Simulation summary

| compound | system | functional | remark | σ_peak (O K-edge absorption, 1st of 2 peaks) [Mb] | O K-edge absorption cross section at the 2nd of 2 peaks [Mb] |
|---|---|---|---|---|---|
| amorphous InGaZnO₄ generated with a cooling rate of 3 K/ps | O atom (of a hydroxyl; neighbours Zn at 2.02 Å (which has 4 O), In at 2.15 Å (6 O), In at 2.46 Å (6 O); H at 0.969 Å; 0.97 Å from the defect) at interstitial H (charge +1; as a hydroxyl; nearest metals Zn at 2.4 Å, In at 2.6 Å, In at 2.7 Å, In at 2.8 Å and In at 2.8 Å), 1 eV broadening, energy scale calibrated to ZnO's measured peak | r2SCAN with half a core hole | not checked against measurements; a learned potential made the glass | 1.02 | 0.94 |